formula, system, method, remark, E_onset(with defect) − E_onset(without defect) for the same atom's O K-edge absorption [eV], change in oxygen K-edge X-ray absorption centroid energy from that of the same atom without the defect [eV]
amorphous InGaZnO4, "O atom (neighbours Ga at 1.88 Å (which has 4 O), Zn at 2.02 Å (3 O), Zn at 2.06 Å (5 O), In at 2.34 Å (3 O); 2.62 Å from the defect) at an O vacancy (charge 0; the missing O was bonded to 1 In, 1 Ga and 1 Zn; nearest metals In at 1.6 Å, Ga at 1.6 Å, Zn at 2.7 Å, Zn at 3.1 Å and Ga at 3.4 Å)", r²SCAN with half a core hole, such values missed their lab check; a learned potential made the glass, 0.28, -0.30